First-principles data

Pt2Si [P-62m] was studied in r2SCAN, where its shear modulus equals 33 GPa and its Young's modulus equals 95 GPa.

Within PBEsol, BiInTi6 [Amm2, No. 38] is found to have a shear modulus of 51 GPa and a Young's modulus of 133 GPa.

Within r²SCAN+U, CuNbO3 [C2/m, No. 12] is found to have a shear modulus of 25 GPa and a Young's modulus of 65 GPa.

Within r2SCAN, CaHf3N4 [R-3m] is found to have a shear modulus of 161 GPa and a Young's modulus of 390 GPa.

B6Hf3Ta2 [Cmmm, No. 65] was studied in r2SCAN, where its shear modulus equals 207 GPa and its Young's modulus equals 486 GPa.

Ba2OTe [P4/nmm, No. 129] was studied in r2SCAN, where its shear modulus equals 17 GPa and its Young's modulus equals 44 GPa.

Within r²SCAN+rVV10, In2PbSe [I-42d] is found to have a shear modulus of 14 GPa and a Young's modulus of 37 GPa.

AgSbTe [C2/m, No. 12] was studied in r²SCAN+rVV10, where its shear modulus equals 16 GPa and its Young's modulus equals 41 GPa.